First-principles data

* TcTeSe (F-43m): r²SCAN+rVV10 shear modulus G 43 GPa, E-modulus 108 GPa